According to GGA-PBE, CsScCl3 (P63/mmc) has a formation energy from the elements of -2.0 eV/atom. According to GGA-PBEsol, monoclinic dysprosium scandium sulfide Dy3Sc2S6 (#12) has a formation energy from the elements of -2.1 eV/atom.